First-principles data

formula & space group & functional & ΔH$_{mix}$ relative to CoCu (P63/mmc) and PtCu (P63/mmc) [meV atom⁻¹] & ν$_{VRH}$ & v$_{L}$ (polycrystal) [km/s] & aggregate shear-wave velocity V$_{S}$ [km/s] & Debye temperature derived from elastic moduli [K] \\
\hline
hexagonal Co$_{5}$PtCu$_{6}$ & P-62m & PBEsol & 8.011 & 0.337 & 5.259 & 2.610 & 388.2 \\